First-principles data

gas-phase dissociation InCl3(OMe2) → InCl3 + Me2O by B2GP-PLYP-D3(BJ)//ωB97X-D3(BJ) (remark: not checked against measurements) → bond dissociation energy at 0 K 1.09 eV
unimolecular decomposition of HfCl2(NH2)2(g) to HfCl(NH2)2(g) and Cl(g) by r2SCAN-D4//ωB97X-D3(BJ) (remark: not checked against measurements) → bond dissociation energy at 0 K 5.36 eV
gas-phase dissociation GeH2Me → GeH2 + CH3 by CCSD(T)//ωB97X-D3(BJ) (remark: not checked against measurements) → bond dissociation energy at 0 K 2.14 eV
the gas-phase dissociation Si(NH2)(NMe2)3 → Si(NMe2)3 + NH2 by r2SCAN-D4//ωB97X-D3(BJ) (remark: not checked against measurements) → bond dissociation energy at 0 K 4.39 eV
gas-phase dissociation allyl → C2H3 + CH2, parent molecule: allyl radical by r2SCAN-D4//ωB97X-D3(BJ) (remark: not checked against measurements) → bond dissociation energy at 0 K 5.15 eV
unimolecular decomposition of BrCN(g) to CN(g) and Br(g), parent molecule: cyanogen bromide by ωB97M-V//ωB97X-D3(BJ) (remark: not checked against measurements) → bond dissociation energy at 0 K 3.95 eV
gas-phase dissociation Nb(NtBu)F3 → Nb(NtBu)F2 + F by r2SCAN-D4//ωB97X-D3(BJ) (remark: not checked against measurements) → bond dissociation energy at 0 K 6.25 eV
Si–NiPr2 bond cleavage in gas-phase Si(NiPr2) by B2GP-PLYP-D3(BJ)//ωB97X-D3(BJ) (remark: not checked against measurements) → bond dissociation energy at 0 K 3.89 eV